Computed values

The Cu interstitial in Pd₂Si [P-62m, hexagonal] was studied in r²SCAN, where its Cu Bader charge equals 0.04 e, its Cu magnetic moment equals 0 μ_B, its trace of the relaxation volume tensor equals 13.4 Å^3, its d_min(Cu-Si) equals 2.39 Å and its d_min(Cu-Pd) equals 2.48 Å.

An Y–Cu defect pair (Y_Hf–Cuᵢ) in monoclinic HfO₂ (charge +2, atom: Cu with 4 O at 1.82 to 1.84 Å and 2 Hf at 2.58 to 2.59 Å, part of the defect) was studied in r²SCAN, where its net Bader charge on Cu in the ground state equals 1.13 e.

Within r2SCAN on r2SCAN+rVV10 geometries, a surface Cu atom (bonded to 9 Cu, and to Si of the adsorbate; 0.1 Å below the adsorbate-free surface's top heavy atom; one of 2 alike) beside the adsorbed product of the step SiH2* → SiH* + H* (earlier: SiH4 dissociates at its bond to H, then the fragment gives H to the face) on bare (111)-oriented copper surface (1.14 nm⁻² coverage) (remark: the product may have lower forms) is found to have a Cu Bader charge (ground state) of -0.19 e and a q_Bader(Cu) with the core hole (hole charge included) of 0.36 e.